DFT results

Task: estimate the r²SCAN result for CaPt7Bi2P2 (I4/mmm).
Answer: per-atom electron population of the occupied P(3p) states 3.4 and occupied P 3p band centre relative to EF -5.21 eV

Q: What does r²SCAN give for CaAg3 (R-3m)?
A: The per-atom electron population of the occupied Ag(4d) states is 9.9 and the occupied Ag 4d band centre relative to EF is -4.97 eV.

Task: estimate the r²SCAN result for La2Ni4InSn3 (P-4m2).
Answer: per-atom electron population of the occupied La(5d) states 2.2, occupied La 5d band centre relative to EF -2.31 eV, per-atom electron population of the occupied La(4f) states 0.2, occupied La 4f band centre relative to EF -1.56 eV, per-atom electron population of the occupied Ni(3d) states 8.9 and occupied Ni 3d band centre relative to EF -1.64 eV

Task: estimate the r²SCAN result for Li2TlAlO4 (I-42m).
Answer: per-atom electron population of the occupied O(2p) states 5.1 and centre of gravity of the occupied O 2p states with respect to the top of the valence band -1.48 eV

Task: estimate the r²SCAN result for Mg3Co2Ga3 (Pnma).
Answer: per-atom electron population of the occupied Co(3d) states 8.1, occupied Co 3d band centre relative to EF -1.75 eV, per-atom electron population of the occupied Ga(4s) states 1.4, occupied Ga 4s band centre relative to EF -6.66 eV, per-atom electron population of the occupied Ga(4p) states 2.9 and occupied Ga 4p band centre relative to EF -2.99 eV

Q: What does r²SCAN give for Cs2KTlF6 (Fm-3m)?
A: The per-atom electron population of the occupied Cs(5p) states is 5.9, the centre of gravity of the occupied Cs 5p states with respect to the top of the valence band is -4.91 eV, the per-atom electron population of the occupied K(3p) states is 6.0, the centre of gravity of the occupied K 3p states with respect to the top of the valence band is -9.32 eV, the per-atom electron population of the occupied Tl(6s) states is 0.6 and the centre of gravity of the occupied Tl 6s states with respect to the top of the valence band is -4.15 eV.

Task: estimate the r²SCAN result for Mg3Hf2 (R-3m).
Answer: per-atom electron population of the occupied Hf(5d) states 3.2 and occupied Hf 5d band centre relative to EF -1.71 eV

Task: estimate the r²SCAN result for LaRuIrP2 (I-4m2).
Answer: per-atom electron population of the occupied La(5d) states 2.1, occupied La 5d band centre relative to EF -3.01 eV, per-atom electron population of the occupied La(4f) states 0.2, occupied La 4f band centre relative to EF -1.81 eV, per-atom electron population of the occupied Ru(4d) states 7.2 and occupied Ru 4d band centre relative to EF -3.22 eV